Crystal; Symmetry; Method; Volume [Å3/atom]
Ti8VB18; R-3m; r²SCAN; 8.4
Sc2HfIr; Cmcm; r²SCAN; 20.9